Crystal & Space group & Theory & Formation energy [eV per atom] \\
\hline
orthorhombic Pt$_{5}$Cd & Cmmm & GGA-PBEsol & -0.13 \\